crystal	symmetry	case	functional	remark	result
atomic oxygen adsorbed on the Al–Co-terminated (110) surface of CoAl	-	1.5 O atoms/nm², most stable site	RPBE on rescaled rev-vdW-DF2 geometries	the same calculation in rev-vdW-DF2 missed its lab check on pure metals	ΔE_O = E(O*) − E(*) − [E(H2O, gas) − E(H2, gas)] -0.44 eV
amorphous In-Ga-Zn-O (In:Ga:Zn = 2:2:1)	-	O atom (bonded to 1 In, 1 Ga and 1 Zn; 3.87 Å from the defect) at interstitial H (charge +1; as a hydroxyl; nearest metals Zn at 2.4 Å, Zn at 2.4 Å, In at 2.7 Å, In at 3.4 Å and Ga at 3.5 Å)	r2SCAN	not checked against measurements; a learned potential made the glass; without the cell's charged background, about 0.2 eV higher per unit of positive charge; with the core hole its sign may differ	initial-state O 1s binding energy relative to the average for oxygen in the defect-free film 0.74 eV; O 1s binding energy shift without final-state effects, relative to the same atom in the absence of the defect 0.12 eV
wurtzite aluminium nitride	P6_3mc, no. 186	complex formed by a nitrogen interstitial and a boron-for-aluminum substitution, in its lowest form at each charge	HSE06	the spin is unsure; not checked against measurements	defect level E(+1/0) − Ev, hydrostatic strain with ΔV/V₀ = -1.5% 1.581 eV; defect level E(+1/0) − Ev, hydrostatic strain with ΔV/V₀ = +1.5% 1.624 eV; Fermi level above EV at which the stable charge state changes between +1 and 0, with -2% biaxial strain in the (001) plane 1.710 eV; Fermi level above EV at which the stable charge state changes between +1 and 0, with +2% biaxial strain in the (001) plane 1.445 eV; thermodynamic transition level (+1/0) relative to the valence band maximum, uniaxial stress along [100] giving -1% strain, energetically preferred orientation 1.621 eV; thermodynamic transition level (+1/0) relative to the valence band maximum, uniaxial stress along [100] giving +1% strain, energetically preferred orientation 1.569 eV
monoclinic hafnium dioxide	P2_1/c, no. 14	averaged over directions	PBEsol (partly with r²SCAN force constants) + Boltzmann transport (3- and 4-phonon scattering)	not checked against measurements; the host's anharmonic force constants fit less well than usual	phonon thermal conductivity of the isotopically pure crystal at room temperature 13.2 W/(m·K)
gaseous MoO2Cl(OMe)	-	name: chloro(methoxo)dioxomolybdenum	r²SCAN-D4//ωB97X-D3(BJ)	not checked against measurements	first vertical ionization energy 10.89 eV; IE_ad 10.56 eV; VEA 0.69 eV; adiabatic electron affinity EA_ad 1.72 eV; VDE (anion) 2.37 eV
amorphous In2O3	-	In atom (bonded to 5 O at 2.08 to 2.26 Å), defect-free, quenched sample 2	r2SCAN	such values missed their lab check, which had only other elements; a learned potential made the glass	¹¹⁵In C_Q -122 MHz; electric field gradient asymmetry parameter 0.63
TaNiTe2	Pmna, no. 53	r2SCAN structure, axes c < b < a	PBEsol + Boltzmann transport with a constant mean free path	the same calculation in r2SCAN missed its lab check; without dispersion, so weakly bound layers or chains may lie too far apart; so anisotropic that a polycrystal's value can lie far from the mean	ordinary low-field Hall coefficient RH for B ∥ a at 295 K (negative for electrons) -7.15 ×10⁻¹⁰ m³/C; low-field Hall coefficient R0 for H ∥ b at T = 295 K 8.58 ×10⁻¹⁰ m³/C; 295 K low-field ordinary Hall coefficient (B along c, electrons negative, holes positive) -8.49 ×10⁻¹⁰ m³/C; orientationally averaged weak-field ordinary Hall coefficient at 295 K -2.35 ×10⁻¹⁰ m³/C
TiN(001)/a-Ta2O5/TiN(001) stack with an interstitial H	-	5.7 Å from the electrode's outer plane at interface 1, in the amorphous Ta2O5, 8.6×10¹³ per cm²	LAK	one site in one model; the oxide holds a little charge at the Fermi level	defect charge state in electronic equilibrium with the electrode -1 e
Ir	Fm-3m	free-standing 0.22 nm thick (111) film, 1 atomic layer	RPBE on rescaled r²SCAN geometries	the relaxation wasn't fully converged	maximum atomic magnetic moment 1.21 Bohr magnetons; Σμ_i over all atoms in the 1-atom cell 1.21 Bohr magnetons
monoclinic ZrO2	P21/c	Pt on Zr's site, charge -2	r2SCAN	-	Bader atomic charge at a single Zr site (distance to defect centre: 3.1 Å) 2.64 e; Bader atomic charge at a single O site (distance to defect centre: 3.2 Å) -1.30 e; average Bader charge of 4 Zr atoms 3.6 Å from the defect center 2.65 e; Bader atomic charge at a single O site (distance to defect centre: 3.6 Å) -1.36 e; Bader atomic charge at a single Zr site (distance to defect centre: 4.1 Å) 2.63 e; Bader atomic charge at a single Zr site (distance to defect centre: 4.2 Å) 2.67 e
the reaction CH3C(CH3)NCCH3* → CH3C(CH2)NCCH3* + H* on Al-terminated θ-CuAl2(001)	-	-	rev-vdW-DF2	this method missed its lab check	intrinsic activation energy of the surface step, from the adsorbed reactant 1.02 eV
Ru_2/IrO2(110) (clean surface)	-	lowest form found, unreacted with the surface	r²SCAN+rVV10	this method missed its lab check; may include a change of the surface itself; the thin slab distorts	per-atom dissociation energy of the supported cluster into isolated adatoms 0.77 eV; energy to remove one atom from the cluster as an isolated adatom 1.54 eV
reactant-side complex on the gas-phase pathway from HfI4 + cyclo[OSiH2OSiH2] to Hf(OSiH2OSiH2I)I3	-	singlet; second reactant: a molecular model of a siloxane ring of two Si; surface modeled: silica	r²SCAN-D4//ωB97X-D3(BJ)	not checked against measurements	H_rel (298 K, separated reactants as zero) -74.8 kJ mol⁻¹
Cl/Si0.5Ge0.5(100)-(2×1) (two Cl per dimer, one on each atom)	-	reaction Cl* + SiH2Cl2 → H* + SiHCl3, 1.22 nm² cell, gas at 10 Pa	transition-state theory on r²SCAN+rVV10	this method missed its lab check on sticking probabilities; one random arrangement of the alloy	base-10 logarithm of the per-site net rate in s⁻¹ at 150 °C, assuming no competing reactions -14.0; base-10 logarithm of the per-site net rate in s⁻¹ at 250 °C, assuming no competing reactions -11.4; base-10 logarithm of the per-site net rate in s⁻¹ at 350 °C, assuming no competing reactions -9.5; base-10 logarithm of the per-site net rate in s⁻¹ at 450 °C, assuming no competing reactions -8.2
the aqueous cleavage of the Si-O bond of Si(OH)F2-OSi(OH)3 (a cluster model of SiO2) by HF2⁻	-	3 further explicit waters, etchant at 1 mol/L, an alternative to the lowest path found, associative path	LC-ωPBE-D3(BJ)/SMD//B3LYP-D4	this method missed its lab check	activation free energy at 25 °C (largest rise from the reactants or any earlier minimum) 49.4 kJ mol⁻¹
InGaZnO4 in the amorphous state	-	Zn atom (bonded to 5 O; 3.77 Å from the defect) at interstitial H (charge +1; as a hydroxyl; nearest metals In at 2.6 Å, In at 2.7 Å, Ga at 3.0 Å, Ga at 3.0 Å and Zn at 3.4 Å)	r2SCAN	not checked against measurements; a learned potential made the glass; without the cell's charged background, about 0.2 eV higher per unit of positive charge; with the core hole its sign may differ	initial-state Zn 1s binding energy relative to the average for zinc in the defect-free film 0.15 eV; Zn 1s binding energy shift without final-state effects, relative to the same atom in the absence of the defect -0.01 eV
alpha-Al2O3	R-3c	F on O's site, charge +1, no free-carrier scattering, 1e20 defects/cm³, averaged over directions	r²SCAN + T-matrix and Boltzmann transport	this method missed its lab check on dopants that give free carriers	LTC at room temperature with the defect modelled solely by its mass difference ΔM 39.4 W/(m·K)
aqueous species GeF3(OH)2⁻	-	trigonal bipyramidal, singlet	B3LYP-D4/C-PCM with 12 explicit outer waters	-	mean Ge–F bond distance 1.836 Å; mean Ge–OH bond distance 1.777 Å; number of H-bonds donated to outer-shell waters 2; hydrogen-bond number NHB (donor: outer waters, acceptor: solute) 5
gas-phase dissociation PCl2(NHMe) → PCl(NHMe) + Cl	-	-	r²SCAN-D4//ωB97X-D3(BJ)	not checked against measurements	BDE at 0 K 3.47 eV
yttrium-doped zinc blende GaN, 16.7 at.% on the cation sublattice	-	stress-free, one quasi-random Ga40Y8N48 cell	HSE06 on r²SCAN+rVV10 geometries	this method missed its lab check	calculated band gap (counting any defect levels) 3.08 eV
polar Pca2_1 Hf0.5Zr0.5O2(001) slab between the (110) faces of two molybdenum electrodes shorted together	-	8 cation planes thick, ordered alloy, bcc Mo strained to fit the film, abrupt single-domain model, polarization counted from cubic fluorite, with Al in place of all the outermost cations and 1/2 O removed for each outermost cation at its top interface, polarized away from the top interface	PBEsol on r²SCAN+rVV10 geometries	the same calculation in HSE06 missed its lab check	n-type Schottky barrier with polarisation pointing away from the interface 2.41 eV; conduction-band offset from the electrode Fermi level (P toward the interface) 1.22 eV; hole barrier height for polarization directed away from the interface 1.63 eV; hole Schottky barrier height with polarization pointing toward the interface 2.82 eV
product adduct of Si(OH)(CH3)3 and SiCl(OSiH3)3 resulting from the gas-phase reaction between SiCl(CH3)3 and Si(OH)(OSiH3)3	-	singlet; second reactant: a molecular model of a lone silanol; surface modeled: silica	PW6B95-D3(BJ)//ωB97X-D3(BJ)	not checked against measurements	H_rel (298 K, separated reactants as zero) -6.3 kJ mol⁻¹
gas-phase ligand exchange Cu(Me-amd) + BH3 → CuH + BH2N(C(CH3)(NCH3))(CH3)	-	Me-amd: N,N'-dimethylacetamidinate	transition-state theory with Eckart tunneling on r²SCAN-D4//ωB97X-D3(BJ)	not checked against measurements; in ωB97M-V at 300 °C it's limited by collisions, so only an upper bound; overstated, as the saddle lies below the reactants; the pair may be trapped as a complex	log10 of the high-pressure-limit rate constant (cm³ molecule⁻¹ s⁻¹) at 100 °C -9.2; log10 of the high-pressure-limit rate constant (cm³ molecule⁻¹ s⁻¹) at 200 °C -9.2; log10 of the high-pressure-limit rate constant (cm³ molecule⁻¹ s⁻¹) at 300 °C -9.1; log10 of the high-pressure-limit rate constant (cm³ molecule⁻¹ s⁻¹) at 400 °C -9.1
O interstitial in 3:1:1 (In:Ga:Zn) amorphous In-Ga-Zn oxide	-	charge 0, as a peroxide ion, with O bonded to Ga at 1.95 Å, Zn at 2.14 Å, In at 2.30 Å, and O bonded to Zn at 2.09 Å, In at 2.26 Å, In at 2.43 Å	r2SCAN	a learned potential made the glass	d_O–O 1.470 Å; wavenumber of the highest harmonic normal mode of the defect in a frozen host 875 cm⁻¹; average partial charge of that oxygen from Bader analysis -0.72 e